Computed values

crystal	space group	theory	result	expt.
cubic perovskite CsHgCl₃	-	r²SCAN	crystallographic density D_x 4.84 g/cm³; energy above the convex hull of competing phases 17 meV atom⁻¹; cohesion energy 2.43 eV atom⁻¹	-
BaPd2P2	P4/mmm	GGA-PBEsol	crystallographic density D_x 6.87 g/cm³; density of states at the Fermi level 0.27 per eV per atom	-
B2 common salt	-	r²SCAN	crystallographic density D_x 2.33 g/cm³; energy above the convex hull of competing phases 158 meV atom⁻¹	NaCl (rocksalt, Fm-3m): density = 2.164 g/cm³ (single crystal)
orthorhombic CsHfReO₆	Imma, no. 74	r²SCAN	crystallographic density D_x 6.76 g/cm³; energy above the convex hull of competing phases 147 meV atom⁻¹; cohesion energy 6.01 eV atom⁻¹	-
monoclinic TlBiF₄	P2₁/m, no. 11	r2SCAN+rVV10	crystallographic density D_x 8.53 g/cm³; energy above the convex hull of competing phases -14 meV atom⁻¹; cohesion energy 3.84 eV atom⁻¹	-
hexagonal Lu₄GeC₂Sb	P6̄m2, no. 187	r2SCAN+rVV10	crystallographic density D_x 9.87 g/cm³; energy above the convex hull of competing phases 60 meV atom⁻¹; cohesion energy 5.86 eV atom⁻¹; density of states at the Fermi level 0.21 per eV per atom	-
rhombohedral rubidium hexafluoroarsenate(V) (RbAsF₆)	R3̄, no. 148	r2SCAN+rVV10	crystallographic density D_x 3.98 g/cm³; energy above the convex hull of competing phases -267 meV atom⁻¹; cohesion energy 3.85 eV atom⁻¹	-
Na3RhSi	P-6m2	r²SCAN	crystallographic density D_x 2.34 g/cm³; energy above the convex hull of competing phases 181 meV atom⁻¹; cohesion energy 2.85 eV atom⁻¹; density of states at the Fermi level 0.43 per eV per atom	-
tetragonal Tl₄SnSe₃	I4/mcm, no. 140	r2SCAN+rVV10	crystallographic density D_x 8.77 g/cm³; energy above the convex hull of competing phases 34 meV atom⁻¹; cohesion energy 3.03 eV atom⁻¹; density of states at the Fermi level 0.00 per eV per atom	Tl4SnSe3 (tetragonal, P4/ncc): density = 8.25 g/cm³ (experimental density)
LiGdIrH6	F-43m	r²SCAN	crystallographic density D_x 7.08 g/cm³; cohesion energy 3.52 eV atom⁻¹; density of states at the Fermi level 0.196 per eV per atom	-
orthorhombic IrGe	Pnma, no. 62	r²SCAN	crystallographic density D_x 14.08 g/cm³; cohesion energy 5.84 eV atom⁻¹; density of states at the Fermi level 0.513 per eV per atom	-
rutile niobium(IV) oxide	-	r²SCAN	crystallographic density D_x 5.87 g/cm³; energy above the convex hull of competing phases 51 meV atom⁻¹; cohesion energy 6.78 eV atom⁻¹; density of states at the Fermi level 0.48 per eV per atom	density = 5.9 g/cm³ (rutile type); NbO2 (tetragonal, I41/a): cohesive energy = 6.9272 eV per atom (0 K)